Computed values

- CdZn₂O₃ [P6₃mc, No. 186], lattice fixed to that of MgZn₂O₃: DD-r2SCANH calculated min. direct gap 2.106 eV
- Ag2MgSiS3Se [Cm]: HSE calculated min. direct gap 2.418 eV
- Zr₃Si₃N₈ [R-3m, No. 166]: HSE calculated min. direct gap 2.670 eV
- B-type Sc2O3 [C2/m]: HSE calculated min. direct gap 5.542 eV [experimental value: Sc2O3 (Ia-3): band gap 6.0 eV (approximate)]
- BaMgPH [P6₃mc, No. 186]: HISS calculated min. direct gap 2.633 eV
- SnGe₂S₅Te [P1, No. 1], lattice fixed to that of Hf₂SnS₅Te: HSE06+D3(BJ) calculated min. direct gap 1.107 eV
- NaScBi₂O₆ [R3, No. 146], +3% biaxial strain in (0001), no Poisson relaxation: r²SCAN calculated min. direct gap 0.915 eV
- H2Ba2SOI2 [Cm], on the lattice of H2Pb2SOI2: HSE calculated min. direct gap 3.812 eV